Simulation summary

gas-phase reaction WF6 + Si(OH)(NH2)3 → W(OSi(NH2)3)F5 + HF, second reactant: a molecular model of a silanol on nitride; surface modeled: silicon nitride by r2SCAN-D4//ωB97X-D3(BJ) (remark: not checked against measurements) → enthalpy barrier at 298 K with respect to the free reactants on the singlet potential energy surface 33.6 kJ mol⁻¹
the gas-phase reaction In(NEtMe)3 → InH(NEtMe)2 + MeN=CHMe by CCSD(T)//PBE0-D3(BJ) (remark: not checked against measurements) → ΔH‡ (298 K), one step 138.8 kJ mol⁻¹
gas-phase reaction Al(CH3CH(CH3)O)(CH3)2 + SiH3OH → Al(CH3CH(CH3)O)(OSiH3)(CH3) + CH4, second reactant: a molecular model of a lone silanol, in its smallest model; surface modeled: silica by PBE0-D3(BJ)//ωB97X-D3(BJ) (remark: not checked against measurements) → enthalpy barrier at 298 K with respect to the free reactants on the singlet potential energy surface -27.9 kJ mol⁻¹
formation of CoH(CH2CHCH2)(NH2)(CO)2 from Co(CH2CHCH2)(CO)2 and NH3 by gas-phase oxidative addition by PBE0-D3(BJ)//ωB97X-D3(BJ) (remark: the same calculation in ωB97M-V missed its lab check on activation energies) → enthalpy barrier at 298 K with respect to the free reactants on the singlet potential energy surface 149.4 kJ mol⁻¹
gas-phase reaction vtms → SiH(CH3)3 + C2H2, vtms: vinyltrimethylsilane, SiC5H12 by PBE0-D3(BJ) (remark: the same calculation in ωB97M-V missed its lab check on main-group barriers) → enthalpy of activation at 298 K for a single step 366.3 kJ mol⁻¹, activation entropy at 298 K and 1 bar (one step) 6 J/(mol K)
gas-phase reaction GeH3(nPr) → GeH2 + C3H8 by PBE0-D3(BJ) (remark: the same calculation in ωB97M-V missed its lab check) → ΔH‡ (298 K), one step 236.9 kJ mol⁻¹, entropy of activation at 298 K and 1 bar (one step) 10 J/(mol K)
gas-phase reaction Si(CH3)3(N(CH3)2) + Si(OCH3)(OSiH3)3 → Si(CH3)3(OCH3) + Si(OSiH3)3(N(CH3)2), second reactant: a molecular model of a methoxy group; surface modeled: silica by PW6B95-D3(BJ)//ωB97X-D3(BJ) (remark: not checked against measurements; part of the path wasn't followed, so the barrier may be higher) → enthalpy barrier at 298 K with respect to the free reactants on the singlet potential energy surface 52.8 kJ mol⁻¹
formation of RhH(CH2CHCH2)(NH2)(CO)2 from Rh(CH2CHCH2)(CO)2 and NH3 by gas-phase oxidative addition by PW6B95-D3(BJ)//ωB97X-D3(BJ) (remark: the same calculation in ωB97M-V missed its lab check on activation energies) → enthalpy barrier at 298 K with respect to the free reactants on the singlet potential energy surface 177.8 kJ mol⁻¹
ZrF4 + HCl → ZrClF3 + HF (gas-phase protonolysis) by r2SCAN-D4//ωB97X-D3(BJ) (remark: the same calculation in ωB97M-V missed its lab check on activation energies; the saddle lies below the separated products) → enthalpy barrier at 298 K with respect to the free reactants on the singlet potential energy surface -0.7 kJ mol⁻¹
homogeneous gas reaction in which RuCl2(CO)3 and Si2H6 swap ligands to yield RuHCl(CO)3 and SiH3SiH2Cl by r2SCAN-D4//ωB97X-D3(BJ) (remark: not checked against measurements) → enthalpy barrier at 298 K with respect to the free reactants on the singlet potential energy surface -36.8 kJ mol⁻¹
gas-phase reaction Si(NEtMe)(OMe)3 → SiH(OMe)3 + MeN=CHMe by CCSD(T)//PBE0-D3(BJ) (remark: not checked against measurements) → ΔH‡ (298 K), one step 309.0 kJ mol⁻¹
addition reaction MoO2I2 + SiH4 → MoO(SiH3)(OH)I2 in the gas phase by ωB97M-V//ωB97X-D3(BJ) (remark: not checked against measurements) → enthalpy barrier at 298 K with respect to the free reactants on the singlet potential energy surface 172.6 kJ mol⁻¹
gas-phase reaction Ru(EtCp)Et(CO)2 + NH3 → Ru(EtCp)(NH2)(CO)2 + C2H6 by CCSD(T)//PBE0-D3(BJ) (remark: not checked against measurements; the barrier from the reactants' complex may be much higher) → one-step enthalpic barrier at 298 K, measured from the isolated reactants 247.1 kJ mol⁻¹
gas-phase oxidative addition Rh(C2H4)(acac) + H2O → RhH(C2H4)(acac)(OH), acac: acetylacetonate by PBE0-D3(BJ)//ωB97X-D3(BJ) (remark: the same calculation in ωB97M-V missed its lab check on activation energies) → enthalpy barrier at 298 K with respect to the free reactants on the singlet potential energy surface 8.1 kJ mol⁻¹
gas-phase reaction SiBr3CH3 → SiBr2CH2 + HBr by optB88-vdW//PBE0-D3(BJ) (remark: the same calculation in ωB97M-V missed its lab check on main-group barriers; the saddle lies below the separated products) → enthalpy of activation at 298 K for a single step 285.3 kJ mol⁻¹
the gas-phase reaction Sn(NMe2)2 → SnH(NMe2) + MeN=CH2 by PBE0-D3(BJ) (remark: not checked against measurements) → ΔH‡ (298 K), one step 138.2 kJ mol⁻¹, entropy of activation at 298 K and 1 bar (one step) 7 J/(mol K)
the gas-phase reaction Hdmap → CH3CHCHN(CH3)CH3 + H2O, Hdmap: 1-dimethylamino-2-propanol by ωB97M-V//PBE0-D3(BJ) (remark: this method missed its lab check on main-group barriers) → enthalpy of activation at 298 K for a single step 277.5 kJ mol⁻¹
the gas-phase reaction Mo(N(CH3)2)4 → Mo(CH3NCH2)(N(CH3)2)2 + HN(CH3)2 by optB88-vdW//PBE0-D3(BJ) (remark: the same calculation in ωB97M-V missed its lab check on main-group barriers; the saddle lies below the separated products; the products need a change of spin) → enthalpy of activation at 298 K for a single step 162.4 kJ mol⁻¹
gas-phase reaction Ti(nPr)Cl3 → TiHCl3 + propene by CCSD(T)//PBE0-D3(BJ) (remark: not checked against measurements; the saddle lies below the separated products) → ΔH‡ (298 K), one step 124.6 kJ mol⁻¹
the gas-phase protolysis MoCl4 + CH3OH → Mo(CH3O)Cl3 + HCl by ωB97M-V//ωB97X-D3(BJ) (remark: this method missed its lab check on activation energies; the saddle lies below the separated products) → ΔH‡(298 K) relative to separated reactants on the triplet surface -4.2 kJ mol⁻¹
homogeneous gas reaction in which SiCl4 and AlI3 swap ligands to yield SiCl3I and AlClI2 by PW6B95-D3(BJ)//ωB97X-D3(BJ) (remark: not checked against measurements) → enthalpy barrier at 298 K with respect to the free reactants on the singlet potential energy surface 61.4 kJ mol⁻¹
gas-phase reaction SiMe3(NMe2) + NH3 → SiMe3(NH2) + HNMe2 by ωB97M(2)//PBE0-D3(BJ) (remark: not checked against measurements; the barrier from the reactants' complex may be much higher) → one-step enthalpic barrier at 298 K, measured from the isolated reactants 134.9 kJ mol⁻¹
gas-phase reaction CH3C(NH)NH2 → CH3CN + NH3 by optB88-vdW//PBE0-D3(BJ) (remark: the same calculation in ωB97M-V missed its lab check on main-group barriers) → enthalpy of activation at 298 K for a single step 246.6 kJ mol⁻¹
gas-phase reaction SeEt2 + H2O → SeEt(OH) + C2H6 by ωB97M(2)//PBE0-D3(BJ) (remark: not checked against measurements; the barrier from the reactants' complex may be much higher) → one-step enthalpic barrier at 298 K, measured from the isolated reactants 360.1 kJ mol⁻¹